AuInTe2 in I-42m, no. 121
functional: r²SCAN+rVV10
per-axis rms displacement of Au atoms from equilibrium at 298 K: 0.163 Å
per-axis rms displacement of In atoms from equilibrium at 298 K: 0.160 Å
per-axis rms displacement of Te atoms from equilibrium at 298 K: 0.150 Å

Zr3Ni4Bi2Sb2 in I-42m, no. 121
functional: r²SCAN
per-axis rms displacement of Zr atoms from equilibrium at 298 K: 0.066 Å
per-axis rms displacement of Ni atoms from equilibrium at 298 K: 0.073 Å
per-axis rms displacement of Bi atoms from equilibrium at 298 K: 0.075 Å
per-axis rms displacement of Sb atoms from equilibrium at 298 K: 0.069 Å

La3(TeO6)(BO3) in P6_3, no. 173
functional: r²SCAN
per-axis rms displacement of La atoms from equilibrium at 298 K: 0.071 Å
per-axis rms displacement of B atoms from equilibrium at 298 K: 0.077 Å
per-axis rms displacement of Te atoms from equilibrium at 298 K: 0.062 Å
per-axis rms displacement of O atoms from equilibrium at 298 K: 0.093 Å

TlNi2S2 in I4/mmm, no. 139
functional: r²SCAN
per-axis rms displacement of Tl atoms from equilibrium at 298 K: 0.186 Å
per-axis rms displacement of Ni atoms from equilibrium at 298 K: 0.121 Å
per-axis rms displacement of S atoms from equilibrium at 298 K: 0.116 Å

SmAsO4 in I4_1/a, no. 88
functional: r²SCAN
per-axis rms displacement of Sm atoms from equilibrium at 298 K: 0.064 Å
per-axis rms displacement of As atoms from equilibrium at 298 K: 0.058 Å
per-axis rms displacement of O atoms from equilibrium at 298 K: 0.080 Å

CsMgPO4 in P2_1/c, no. 14
functional: r²SCAN
per-axis rms displacement of Cs atoms from equilibrium at 298 K: 0.150 Å
per-axis rms displacement of Mg atoms from equilibrium at 298 K: 0.105 Å
per-axis rms displacement of P atoms from equilibrium at 298 K: 0.100 Å
per-axis rms displacement of O atoms from equilibrium at 298 K: 0.155 Å

HfCuSn in P63mc
functional: r²SCAN
per-axis rms displacement of Hf atoms from equilibrium at 298 K: 0.072 Å
per-axis rms displacement of Cu atoms from equilibrium at 298 K: 0.098 Å
per-axis rms displacement of Sn atoms from equilibrium at 298 K: 0.073 Å

RbScO2 in P6_3/mmc, no. 194
functional: r²SCAN
per-axis rms displacement of Rb atoms from equilibrium at 298 K: 0.089 Å
per-axis rms displacement of Sc atoms from equilibrium at 298 K: 0.067 Å
per-axis rms displacement of O atoms from equilibrium at 298 K: 0.076 Å

Ba2Cu7(AsO4)6 in P-1, no. 2
functional: r²SCAN
per-axis rms displacement of Ba atoms from equilibrium at 298 K: 0.092 Å
per-axis rms displacement of Cu atoms from equilibrium at 298 K: 0.095 Å
per-axis rms displacement of As atoms from equilibrium at 298 K: 0.074 Å
per-axis rms displacement of O atoms from equilibrium at 298 K: 0.100 Å

NiFeGaO4 in Imma
functional: r²SCAN+U
per-axis rms displacement of Ni atoms from equilibrium at 298 K: 0.062 Å
per-axis rms displacement of Fe atoms from equilibrium at 298 K: 0.061 Å
per-axis rms displacement of Ga atoms from equilibrium at 298 K: 0.061 Å
per-axis rms displacement of O atoms from equilibrium at 298 K: 0.069 Å

Sc2Te in Pnma, no. 62
functional: r²SCAN
per-axis rms displacement of Sc atoms from equilibrium at 298 K: 0.092 Å
per-axis rms displacement of Te atoms from equilibrium at 298 K: 0.083 Å

GaVO4 in C2/m, no. 12
functional: r²SCAN
per-axis rms displacement of Ga atoms from equilibrium at 298 K: 0.067 Å
per-axis rms displacement of V atoms from equilibrium at 298 K: 0.064 Å
per-axis rms displacement of O atoms from equilibrium at 298 K: 0.086 Å